Simulation summary

Hg2ZnS3 (Cmc2_1) | ensemble Monte Carlo (on r2SCAN's valleys corrected by HSE06) | drop in electron drift velocity from its peak to its value at twice the peak field 31 % | maximum of the electron velocity–field curve 2.03 10⁷ cm/s | electric field to reach 90% of the maximum electron drift velocity 28 kV/cm | Monte Carlo electron mobility along the field 790 cm²/Vs | electron peak-velocity field 37 kV/cm | mean electron energy ⟨E⟩ (F = 100 kV/cm) 1.201 eV